First-principles data

rev-vdW-DF2 run on MoO2Cl2 at Si-terminated MoSi2(112) (tetragonal polymorph) precovered by 4.0 N(CH3)2 per nm², slab cell with a surface area of 1.24 nm² (remark: the surface itself rearranges; it may split as it lands) finished: d_min(Mo–Si), adsorbate Mo to surface Si = 2.54 Å, shortest adsorbate-surface Mo-Mo bond length = 3.02 Å, d_min(Cl–Si), adsorbate Cl to surface Si = 2.21 Å, d_min(O–Si), adsorbate O to surface Si = 1.73 Å, d_min(O–Mo), adsorbate O to surface Mo = 2.09 Å, maximum Mo-Cl bond length within the adsorbate = 2.63 Å